RPA (VASP) predicts that oxygen on a monolayer of Pt on Pd(111) at +4% strain has an adsorption energy of oxygen on increasing the coverage from 1/2 to 1 ML of -0.11 eV.